Calculated properties

DFT-r2SCAN predicts that hexagonal K2NaSb (potassium sodium antimonide) (P63mc) has a hole mass (harmonic mean over directions) of 1.086 m_e.
DFT-PBE predicts that Ba2Mg3Hf2Co2 (P2/m) has a density of states within about 0.4 eV of the Fermi level of 0.831 states/eV per atom.
DFT (LDA) predicts that a two-dimensional (2D) nanosheet of rhombohedral Hg2AsI (R3m) (thickness 1 layer) (remark: doubtful) has a work function of 4.22 eV.
rev-vdW-DF2 predicts that CrNbSe4 (Pmn21) has a lattice constant a of 3.472 Å, a lattice constant b of 5.919 Å, a lattice constant c of 12.49 Å, a density of 5.964 g/cm³, a mean distance to the nearest neighbour of 2.513 Å and a mean spacing of the layers of 6.244 Å.
PW91 gives a neutral Ga vacancy (next to 2 As and 2 Sb) in Ga2AlAsSb2 (Imm2) (30-atom cell, from the pure elements) (remark: doubtful: it includes the strain energy of another functional's geometry) a formation energy of 1.95 eV.
PET-MAD-S 1.6 (machine-learned potential) predicts that a neutral interstitial H atom in tetragonal WGe2 (tungsten germanide) (I4/mmm) (48-atom supercell, W-rich conditions) has a formation energy of 1.16 eV.
SevenNet-0 (machine-learned potential) predicts that ScHf2C3 (P-3m1) has a volume of 12.8 Å³ per atom.
DFT-PBEsol predicts that substitutional Zr on the Sc site (site 1 of 3) in monoclinic Sc3InN4 (scandium indium nitride) (C2/m) (with 8.33% zirconium) has a theoretical widest gap near the Fermi level of 0.565 eV and a theoretical gap between filled and empty levels of 0.000 eV.